- gaseous Hf(vinyl)(NMe2)3⁻, doublet, anion of: tris(dimethylamido)(vinyl)hafnium: ωB97X-D3(BJ) (remark: the ion is at best metastable) minimum Hirshfeld-partitioned net spin population of an N(CH₃)₂ ligand 0.01, maximum spin population on an individual dimethylamide ligand from Hirshfeld analysis 0.04